orthorhombic CdBa₂Se₃ (space group Pnma); GGA-PBEsol; shear modulus: 22 GPa; Young's modulus: 55 GPa